First-principles data

compound  system  theory  remark  E_a,app (from the gas-phase reactant) [eV]
the reaction Rh(C2H4)2(Cp)* → Rh(C2H4)(Cp)* + C2H4* on Rh(211) precovered with 1.7 (Cp) per nm²  1.78 nm² cell  optB88-vdW//rev-vdW-DF2  the same calculation in rev-vdW-DF2 missed its lab check on clean surfaces' barriers; the layer rearranges into a higher form than its reference, and a lower one may exist; the search may have missed a lower arrangement of the layer  -2.53